DFT results

When post-perovskite Al2O3 is calculated with r²SCAN, the electronic contribution to the dielectric constant is 3.28, the ε_ion is 48.8, the optical refractive index is 1.81, the birefringence δ is 0.021, the reflectance R (hν < E_g) is 0.083 and the α_e is 4.22 Å³ per formula unit. In the lab, Al2O3 (amorphous) shows an electronic permittivity of 3.2. In the lab, Al2O3 (corundum, R-3c) shows a refractive index of 1.76 (average value) and a size of the birefringence of 0.008 (ruby and sapphire varieties).

We ran r2SCAN+U and HSE06 on Be3Mn4Si3O12Se (No. 218) and found that its electronic contribution to the dielectric constant is 3.05, its ε_ion is 3.74, its optical refractive index is 1.75, its birefringence δ is 0.000, its reflectance R (hν < E_g) is 0.074 and its α_e is 28.2 Å³ per formula unit.

When Ag2PdO2 (Immm) is calculated with r²SCAN, the electronic contribution to the dielectric constant is 9.84, the ε_ion is 12.8, the optical refractive index is 3.14, the birefringence δ is 0.254, the reflectance R (hν < E_g) is 0.267 and the α_e is 12.1 Å³ per formula unit.

When Zn2Sn3O8 (No. 12) is calculated with HSE06, the electronic contribution to the dielectric constant is 3.72, the optical refractive index is 1.93, the birefringence δ is 0.163, the reflectance R (hν < E_g) is 0.101 and the α_e is 18.2 Å³ per formula unit.

We ran r²SCAN on Bi2MgTiO6 (No. 1) and found that its electronic contribution to the dielectric constant is 4.96, its ε_ion is 31.2, its optical refractive index is 2.23, its birefringence δ is 0.162, its reflectance R (hν < E_g) is 0.145 and its α_e is 18.6 Å³ per formula unit.

We ran r²SCAN on bixbyite Sc2O3 and found that its electronic contribution to the dielectric constant is 4.26, its ε_ion is 11.4, its optical refractive index is 2.06, its birefringence δ is 0.000, its reflectance R (hν < E_g) is 0.121 and its α_e is 7.39 Å³ per formula unit. In the lab, it shows an electronic permittivity of 3.96 (square of refractive index) and a refractive index of 1.88 (at 550 nm).

We ran r²SCAN on PrAs2 (No. 14) and found that its electronic contribution to the dielectric constant is 17.4, its ε_ion is 6.11, its optical refractive index is 4.17, its birefringence δ is 0.482, its reflectance R (hν < E_g) is 0.376 and its α_e is 14.9 Å³ per formula unit.

When tetragonal La2CoO4 (No. 139) is calculated with r2SCAN+U and HSE06, the electronic contribution to the dielectric constant is 4.69, the ε_ion is 48.3, the optical refractive index is 2.17, the birefringence δ is 0.079, the reflectance R (hν < E_g) is 0.136 and the α_e is 12.6 Å³ per formula unit.

When SrMgGe (No. 62) is calculated with r²SCAN, the electronic contribution to the dielectric constant is 16.1, the ε_ion is 11.9, the optical refractive index is 4.01, the birefringence δ is 0.329, the reflectance R (hν < E_g) is 0.361 and the α_e is 15.4 Å³ per formula unit.

When Ba2CaCu2ZnO6 (No. 123) is calculated with r2SCAN and HSE06, the electronic contribution to the dielectric constant is 4.21, the ε_ion is 7.05, the optical refractive index is 2.05, the birefringence δ is 0.138, the reflectance R (hν < E_g) is 0.119 and the α_e is 22.9 Å³ per formula unit.

When ZnInGaSe2S2 (No. 5) is calculated with HSE06, the electronic contribution to the dielectric constant is 5.75, the optical refractive index is 2.40, the birefringence δ is 0.033, the reflectance R (hν < E_g) is 0.169 and the α_e is 25.0 Å³ per formula unit.

We ran r2SCAN and HSE06 on CaGd2O4 (No. 227) and found that its electronic contribution to the dielectric constant is 3.42, its ε_ion is 11.0, its optical refractive index is 1.85, its birefringence δ is 0.000, its reflectance R (hν < E_g) is 0.089 and its α_e is 12.3 Å³ per formula unit.